Simulation summary

Formula	System	Functional	Remark	Lower bound on log10(r$_{uptake}$ on Cu(111) / r$_{uptake}$ on AlN) at 150 °C	Lower bound on log10(r$_{uptake}$ on Cu(111) / r$_{uptake}$ on AlN) at 250 °C	Lower bound on log10(r$_{uptake}$ on Cu(111) / r$_{uptake}$ on AlN) at 350 °C	Maximum log10 ratio of uptake rates, Cu(111) over AlN, at 150 °C (upper bound)	Maximum log10 ratio of uptake rates, Cu(111) over AlN, at 250 °C (upper bound)	Maximum log10 ratio of uptake rates, Cu(111) over AlN, at 350 °C (upper bound)
bare Cu(111) vs. AlN(0001), surface Al atoms ¾ NH$_2$-capped and ¼ NH$_3$-capped	initial uptake of methoxo(methyl)bis(methylcyclopentadienyl)hafnium with no inhibitor, 10 Pa precursor partial pressure	transition-state theory on optB88-vdW//r2SCAN+rVV10 (no better than guessing on published processes)	r2SCAN+rVV10 missed its lab check on sticking probabilities; first steps on ideal surfaces, not a film's selectivity; the limits are for a further step that takes 1 s or no time; this approach missed its lab check on selectivity; uptake on AlN is rough; uptake on Cu(111) may be too high	9.8	7.8	6.5	18.0	14.5	12.1